DFT results

TASK predicts that the (110) surface of ZrNbRu2 in Fm-3m (9.0 Å film) has a work function of 3.9 eV.
MACE-MPA-0 (machine-learned potential) predicts that ZnCdAs8 in P-1 has a bulk modulus of 48 GPa.
DFT-HSE06 predicts that the (0001) surface of D024 ZrPt3 in P63/mmc (16.2 Å film) (remark: doubtful: it includes the strain energy of another functional's geometry) has a surface energy of 2.1 J/m².
rSCAN gives TiV3In2 in Amm2 (remark: doubtful: it includes the strain energy of another functional's geometry) an energy of mixing from V2In and Ti2In in the I4/mmm structure of 51.83 meV/atom.
HSE06@PBE predicts that SnGeSi₂O₈ in Pm has a theoretical widest gap near the Fermi level of 4.303 eV and a theoretical gap between filled and empty levels of 4.303 eV.
r2SCAN+D4 predicts that a (110)-oriented surface of potassium hydrogen selenite in P1̄ (t_film = 10.0 Å) has an electron affinity of 2.0 eV.
PET-OMat-S (machine-learned potential) predicts that Zn replacing Fe in FePt₃ in P4/mmm (on 1 of 8 sublattice sites) has a substitution energy of -0.6 eV.
TM predicts that Cl replacing O in pyrite iridium dioxide (on 1 of 16 sublattice sites) has a density of states within about 0.4 eV of the Fermi level of 0.627 states/eV per atom.
DFT-PBEsol predicts that Au substituting for Ni (11-fold site) in VNi in Pnma (1 in 16) has a substitution energy of 0.9 eV.
rVV10 gives LaAuSi in Cmcm a density of states within about 0.4 eV of the Fermi level of 0.576 states/eV per atom.
GFN1-xTB (tight binding) gives Ge₂Si in C2 a theoretical widest gap near the Fermi level of 0.682 eV and a theoretical gap between filled and empty levels of 0.682 eV.
sX-LDA gives a (001)-oriented surface of zirconium dodecaboride in Fm3̄m (t_film = 3.7 Å) (remark: doubtful: it includes the strain energy of another functional's geometry) a surface energy of 4.2 J/m².